[r2SCAN] alpha-quartz silica, aluminum atom occupying a silicon lattice site next to interstitial hydrogen, N↑ − N↓ equivalent to 0 μB at q = 0 and 1 μB at q = -1 (remark: one charge is never the lowest (negative U); one vibration describes it poorly; such values missed their lab check): Huang–Rhys factor in charge state 0, starting from the geometry of charge state -1 = 51, effective mode energy in charge state 0, one-dimensional 0/-1 configuration coordinate = 103 meV, effective mode energy in charge state -1, one-dimensional 0/-1 configuration coordinate = 36 meV